Simulation summary

Ba3P6O6N8 (#147), O-site C by r2SCAN with HSE06 band edges → transition level above valence band (+3/+2) 0.45 eV
β-Ga2O3 (#12), Ga-site Ge, atomic position 4i: 0.09, 0, 0.29 by r2SCAN with HSE06 band edges (remark: further charges may be stable) → transition level above valence band (+1/0) 4.15 eV; vs measured: Ga2O3 (β, C2/m): defect level below the conduction band 30 meV, or 0.03 eV (for Ge, donor, Ga site, temperature-dependent Hall effect)
BiGeTe3 (P-31m), I on Te's site by DD-RSH-CAM → transition level above valence band (+1/-1) 0.55 eV, transition level below conduction band (+1/-1) 0.17 eV
Bi3SbTe6 (#166), Sb vacancy by DFT-HSE06 → transition level above valence band (+1/-3) 0.29 eV
Al2AsP (P-4m2), interstitial As by r2SCAN with HSE06 band edges (remark: further charges may be stable) → transition level above valence band (+1/0) 0.95 eV, transition level below conduction band (+1/0) 0.97 eV
DyPtSb (#216), Dy vacancy by DFT-HSE06 (remark: 4f levels left out) → transition level above valence band (0/-1) 0.01 eV, transition level below conduction band (0/-1) 0.76 eV, transition level above valence band (-1/-2) 0.05 eV, transition level below conduction band (-1/-2) 0.73 eV, transition level above valence band (-2/-3) 0.10 eV, transition level below conduction band (-2/-3) 0.67 eV
In4Sn3O12 (#1), O self-interstitial by r2SCAN with HSE06 band edges → transition level above valence band (+3/+2) 0.66 eV
CuInTe2 (#122), H interstitial by DFT-HSE06 → transition level above valence band (+1/-1) 0.54 eV, transition level below conduction band (+1/-1) 0.48 eV
SrLaAuSe2S (#63), Se vacancy by DD-RSH-CAM (remark: further charges may be stable) → transition level above valence band (+2/0) 0.78 eV, transition level below conduction band (+2/0) 1.56 eV
CoP3 skutterudite, P-site O by DFT-HSE06 → transition level above valence band (0/-1) 0.00 eV, transition level below conduction band (0/-1) 0.19 eV
Cu2InGaTe2Se2 (#5), Te-site F by DFT-HSE06 → transition level above valence band (+1/-1) 0.44 eV, transition level below conduction band (+1/-1) 0.53 eV
chalcopyrite BeSnAs2 (#122), As on the Sn site by DFT-HSE06 → transition level above valence band (+1/0) 0.64 eV, transition level below conduction band (+1/0) 0.69 eV, transition level above valence band (0/-1) 0.97 eV, transition level below conduction band (0/-1) 0.37 eV
Al2Sn(BO3)2F2 (I41/amd), S on F's site by r2SCAN with HSE06 band edges → transition level above valence band (+2/+1) 0.18 eV
cubic ScN, N self-interstitial by r2SCAN with HSE06 band edges → transition level above valence band (0/-1) 0.53 eV, transition level below conduction band (0/-1) 0.39 eV
Ba2In2O5 (#46), In-site Cr, Wyckoff 4b, (x, y, z) = (0.25, 0.56, 0.03) by r2SCAN with HSE06 band edges (remark: further charges may be stable) → transition level above valence band (+3/+2) 0.26 eV
NbSbO4 (#33), Nb vacancy by r2SCAN with HSE06 band edges → transition level above valence band (-1/-3) 1.24 eV
alpha-Al2O3 (R-3c), Cl on O's site next to Hf on Al's site by DFT-r2SCAN → transition level above valence band (+2/+1) 5.25 eV
rock-salt PbTe (Fm-3m), Co on Pb's site by DFT-HSE06 (remark: further charges may be stable) → transition level above valence band (0/-1) 0.91 eV, transition level below conduction band (0/-1) 0.24 eV
Na2PtSe2 (#36), Pt self-interstitial by DFT-HSE06 (remark: further charges may be stable) → transition level above valence band (+1/0) 0.43 eV, transition level below conduction band (+1/0) 1.40 eV
bixbyite In2O3 (Ia-3), Se on O's site by r2SCAN with HSE06 band edges (remark: further charges may be stable) → transition level above valence band (+4/+2) 1.10 eV, transition level below conduction band (+4/+2) 1.49 eV, transition level above valence band (+2/0) 1.65 eV, transition level below conduction band (+2/0) 0.95 eV
Sc2GeSe4 (#227), Sc vacancy by DFT-HSE06 (remark: further charges may be stable) → transition level above valence band (0/-1) 0.01 eV, transition level below conduction band (0/-1) 1.23 eV, transition level above valence band (-1/-3) 0.40 eV, transition level below conduction band (-1/-3) 0.84 eV
Ca3SnTe4 (P4/mmm), Te vacancy, site 1d at 0.5 0.5 0.5 by DFT-HSE06 → transition level above valence band (-1/-2) 0.96 eV, transition level below conduction band (-1/-2) 0.01 eV
LaMg3Bi3 (R-3), La on Mg's site by DFT-HSE06 → transition level above valence band (+1/0) 0.72 eV, transition level below conduction band (+1/0) 0.32 eV
Ga7BN8 (Cm), interstitial N by r2SCAN with HSE06 band edges (remark: further charges may be stable) → transition level above valence band (+3/+2) 0.32 eV
baddeleyite (ZrO2), K interstitial by r2SCAN with HSE06 band edges (remark: further charges may be stable) → transition level above valence band (+1/0) 4.50 eV, transition level below conduction band (+1/0) 0.70 eV
Ca4SiN4 (#14), N self-interstitial by r2SCAN with HSE06 band edges (remark: further charges may be stable) → transition level above valence band (+3/+2) 0.02 eV, transition level below conduction band (+3/+2) 2.44 eV, transition level above valence band (+2/+1) 0.40 eV
Sr3BiN (#221), Bi on the N site by DD-RSH-CAM → transition level above valence band (+1/0) 0.09 eV, transition level below conduction band (+1/0) 0.87 eV
beta-NaGaO2, Ga self-interstitial by r2SCAN with HSE06 band edges (remark: further charges may be stable) → transition level above valence band (+3/+1) 2.70 eV, transition level below conduction band (+3/+1) 1.96 eV
CuNb13O33 (C2/m), Cu on Nb's site, site 4i at 0.14 0 0.97 by r2SCAN with HSE06 band edges (remark: further charges may be stable; By its imaginary polar vibration the perfect crystal would distort at 0 K, and these numbers are for the undistorted form) → transition level above valence band (-2/-3) 0.16 eV
Nb2SiTe4 (#14), H interstitial by DFT-HSE06 → transition level above valence band (+1/0) 0.14 eV, transition level below conduction band (+1/0) 0.23 eV
Ca2Ge (Pnma), N on Ge's site by DFT-HSE06 → transition level above valence band (+1/0) 0.50 eV, transition level below conduction band (+1/0) 0.24 eV
Al6Ge5 (#167), Ge vacancy, site multiplicity 18, Wyckoff letter e, coordinates 0.35 0 0.25 by DFT-HSE06 → transition level above valence band (0/-1) 0.36 eV, transition level below conduction band (0/-1) 0.47 eV, transition level above valence band (-1/-2) 0.44 eV, transition level below conduction band (-1/-2) 0.39 eV, transition level above valence band (-2/-3) 0.63 eV, transition level below conduction band (-2/-3) 0.20 eV